Formula & Symmetry & Theory & Remark & Mixing enthalpy with respect to Pmm2 In$_2$Al$_2$PAs$_3$ and Pmm2 In$_2$Al$_2$PSb$_3$ [meV/atom] \\
\hline
In2Al2PSbAs2 & Pm & DFT-LDA & doubtful: it includes the strain energy of another functional's geometry & 16.09 \\